[rVV10] silicon tetrahydride (I-43m, no. 217), biaxial ε_∥ = -2.4%, (111) plane (remark: doubtful): electron effective mass = 0.79 m_0
[r2SCAN] Ga2S2Te (I41md, no. 109): electron effective mass = 0.43 m_0
[MVS] sulvanite copper niobium sulfide (P-43m, no. 215): electron effective mass = 1.26 m_0
[rev-vdW-DF2] GaBN2 (Aem2, no. 39), under 1 GPa pressure: electron effective mass = 0.54 m_0
[PBEsol] Mg3Cd3S4Se2 (P3m1, no. 156), biaxial ε_∥ = -3%, (0001) plane: electron effective mass = 0.17 m_0
[GLLB-SC] hexagonal yttrium sesquioxide (P-3m1, no. 164): electron effective mass = 0.88 m_0
[HSE06] AgCuAl2S4 (I-42m, no. 121): electron effective mass = 0.25 m_0
[r2SCAN] Na3GaI4 (I4/mmm): electron effective mass = 0.30 m_0
[LDA] 2H-tungsten(IV) selenide, +3.38% [11-20]/[1-100] shear strain (remark: doubtful): electron effective mass = 0.50 m_0
[HSEsol] vacancy-ordered double perovskite Rb2SeBr6: electron effective mass = 0.35 m_0
[LDA] Ba3In2O5Se (P4/mmm, no. 123) (remark: doubtful: the gap is so narrow that the bands may be inverted): electron effective mass = 0.15 m_0
[PBEsol] BaBiCuS2Se (Cmcm, no. 63): electron effective mass = 0.30 m_0